Simulation summary

Calculations on Li<sub>3</sub>SbSe<sub>4</sub> (space group P-42m) with HSE06 yield a calculated minimum vertical gap between the valence and conduction bands of 1.84 eV, a D<sub>calc</sub> of 3.53 g/cm³ and an energy above the convex hull of competing phases of 84 meV per atom.

With r2SCAN, we obtain for tetragonal La-1111 a calculated minimum vertical gap between the valence and conduction bands of 0.59 eV.